Calculated properties

crystal; system; theory; remark; relative free energy of the second transition structure (H transfer) at 25 °C, with the sum of the isolated reactants set to zero [kJ mol⁻¹]
cleavage of the Si–O bond in Si(OH)3-OH by aqueous HF2⁻; 6 added explicit waters, c(etchant) = 1 mol/L, along the associative path; ωB97M-V/C-PCM//B3LYP-D4; "this method missed its lab check; in ωB97M-V/SMD it lies below a neighboring minimum, so is no barrier from that side"; 37.0
hydrolytic cleavage of the silicon–carbon bond of the low-k organosilicate model compound Si(OH)3-CH3 by H3O⁺ in aqueous acid; 1 M etchant, +2 explicit H2O, dissociative route; DLPNO-CCSD(T)/CBS//B3LYP-D4 plus ωB97M-V/SMD solvation; "this method missed its lab check; in ωB97M-V/SMD it lies below a neighboring minimum, so is no barrier from that side; probably too high, as the hydronium must stay beside the bond"; 139.6